DFT results

Within PBEsol ΔSCF on HSE06 geometries, a Si atom (bonded to 1 N at 1.63 Å and 3 O at 1.64 to 1.67 Å; 1.6 Å from the defect's centre; 2.2 Å into the amorphous SiO2 from the interface) at an N dangling bond (backed by two Si) (charge -1; 1.8 Å into the amorphous SiO2 from the interface) in a stack of nitrogen-containing SiO₂ on the (001) surface of silicon (remark: atoms' shifts narrowly missed their lab check; one small model of the interface; the frozen core made Si's shifts 12% too large in test molecules) is found to have a XPS binding-energy shift of Si 2p from the same atom's defect-free value of -1.59 eV, a Si 2p initial-state shift referenced to the same atom without the defect of -1.46 eV and a final-state contribution to the Si 2p core-level shift relative to the same atom without the defect of -0.13 eV.